First-principles data

Q: What does GGA-PBEsol give for orthorhombic Pb8PdAg (#21) (remark: doubtful: the cell and its end members may not have kept one structure)?
A: The alloy formation enthalpy from the Ccce parent compounds PdPb4 and AgPb4 is -3.966 meV per atom.